Calculated properties

* low-cristobalite SiO2(101) (single-silanol coverage: 4.9 nm⁻²), band of the O-H stretch of weakly hydrogen-bonded OH bonded to Si (the lower in wavenumber of 2 such; 2 modes per cell) at the reacting site after the step Zn-O-H* + HfCl4 → Zn-O-HfCl3* + HCl (earlier: ZnMe2 binds at O-H and loses Me as CH4, then H2O replaces the grafted group's Me with OH, releasing CH4), 1.6 nm² cell: PBEsol (remark: not checked against measurements; the product may have lower forms) infrared intensity (per cell, field normal to the surface) 260 km/mol